crystal  symmetry  functional  result
SrRh<sub>3</sub>As<sub>2</sub>  Imma, no. 74  r²SCAN  current spin polarisation (positive for majority spin) 0.00 %; smallest principal value of the plasma frequency tensor 1.81 eV; maximum plasma frequency over all directions 3.04 eV; ρ<sub>0λ</sub> 24.3 10⁻¹⁶ Ω m²; ρλ along the best axis 18.3 10⁻¹⁶ Ω m²; ρ × λ (worst-case axis) 40.3 10⁻¹⁶ Ω m²
Y<sub>2</sub>Co<sub>5</sub>B<sub>4</sub>  Fmmm, no. 69  r²SCAN+DMFT at 600 K with a fixed double counting  light transmittance τ<sub>v</sub> (metal film, thickness 10 nm, DMFT) 31 %; PM-phase bandgap E<sub>g</sub> in the DMFT calculation of optical spectra 0.0 eV; conductivity spectral weight from 0 to 0.5 eV in DMFT, normalised to its band-theory value 103 %; α(5000 nm) from DMFT 20.6 per μm; 5000 nm optical reflectivity within DMFT 78 %; share of incident solar energy absorbed by a flat surface in DMFT 44.7 %